Crystal; Space group; Case; Theory; Remark; Highest-frequency Γ mode without LO–TO splitting [cm^-1]
tetragonal Co₂FePt; P4/mmm, no. 123; -; HISS; "doubtful: it relaxed to a cell whose proportions differ from the given one's by over 8%; without LO-TO splitting"; 266
pyrophyllite dehydroxylate (Al₂O₁₁Si₄); -; +1.5% [010] uniaxial strain; SevenNet-l3i5+D3(BJ) (machine-learned potential); without LO-TO splitting; 1095
orthorhombic Nb₂Pd; Fmmm, no. 69; -1% (100) biaxial strain; HSE12s; "doubtful: differences from other cells or methods may come from unequal k-meshes, smearings or other settings; without LO-TO splitting"; 241
trigonal Be₃Hg₃Se₄Te₂; P3m1, no. 156; -; PBEsol; "doubtful: differences from other cells or methods may come from unequal k-meshes, smearings or other settings; without LO-TO splitting"; 537